Calculated properties

Crystal & Space group & Method & Remark & Lowest optical phonon at the zone centre (negative if imaginary) [cm⁻¹] \\
\hline
ordered MnS$_{0.5}$Se$_{0.5}$ & P$\bar{6}$m2, No. 187 & SevenNet-l3i5 (machine-learned potential) & doubtful: it relaxed to a cell whose proportions differ from the given one's by over 8% & 126.1 \\
Pb$_{3}$Ge$_{2}$Se$_{5}$ & R$\bar{3}$m, No. 166 & PET-OMat-S (machine-learned potential) & - & -64.56 \\